{"formula": "MgSnSSe", "sg": "P-6m2", "xc": "DFT (LDA)", "computed band gap [eV]": 0.41}
{"formula": "SnGeTe2", "sg": "Pmc21, No. 26", "xc": "rVV10", "computed band gap [eV]": 0.27}
{"formula": "Ga4Al2N3P3", "sg": "P3m1, No. 156", "case": "under an applied pressure of 3 GPa", "xc": "DFT-PBEsol", "computed band gap [eV]": 0.00}
{"formula": "rock-salt SrO", "sg": "Fm-3m, No. 225", "case": "under an applied pressure of 10 GPa", "xc": "DFT-r2SCAN", "computed band gap [eV]": 3.69, "experiment": "SrO (Fm-3m) at ambient pressure: band gap = 6.0 eV"}